When a neutral Al vacancy (V_Al) in hexagonal Mg2TaAlB8 (space group P6/mmm, No. 191) (relative to the pure elements, supercell of 48 atoms) is calculated with r2SCAN, the formation energy is 2.2 eV.